beta-TaNO (P21/c), -1% biaxial strain in the (001) plane | DFT-PBEsol | softest optical mode frequency at q = 0 (negative if unstable) 133.8 cm-1 | relative permittivity ε_r (electronic contribution, averaged over directions) 8.906 | n_avg (long-wavelength limit, mean over directions) 2.984
Cl1 Ga1 S1 (P21/m) | r²SCAN+D3(BJ) | softest optical mode frequency at q = 0 (negative if unstable) 71.45 cm-1
Li1 Pd2 Y6 Zn3 (I4mm) | DFT-r2SCAN | softest optical mode frequency at q = 0 (negative if unstable) 50.92 cm-1
Al1 Cd1 Cr1 F6 (P312), at the lattice parameters of CrCdInF6 | DFT-PBEsol | softest optical mode frequency at q = 0 (negative if unstable) -103.2 cm-1
Al1 Ni1 Ti1 W1 (F-43m) | DFT-PBEsol | softest optical mode frequency at q = 0 (negative if unstable) 162.6 cm-1
O3 S1 (P21/c), under +3% shear between [001] and [010] | r²SCAN+D3(BJ) | softest optical mode frequency at q = 0 (negative if unstable) 46.73 cm-1
Al2 Ga1 N3 (P-3m1), under +3.6% shear between [0001] and [1-100] | DFT-PBEsol | softest optical mode frequency at q = 0 (negative if unstable) 152.0 cm-1 | average κ_L at room temperature 18.66 W/m-K | lattice thermal conductivity perpendicular to the c axis at room temperature 20.30 W/m-K | phonon thermal conductivity along the c-axis at room temperature 15.39 W/m-K | lattice thermal conductivity (κ_xx + κ_yy + κ_zz)/3 at room temperature with one isotope per element 18.78 W/m-K
Cl2 S1 Sr2 (R-3m), at the lattice parameters of Sr2SBr2 | rVV10 | softest optical mode frequency at q = 0 (negative if unstable) 63.03 cm-1